{"formula": "CuNa4CsO2Se", "sg": "P4/mmm, #123", "xc": "r²SCAN+D3(BJ)", "wavenumber of the lowest-lying optical phonon at the Brillouin zone centre (negative if imaginary) [cm⁻¹]": 35.60, "mean high-frequency relative permittivity": 3.550, "isotropically averaged refractive index n(λ → ∞)": 1.884}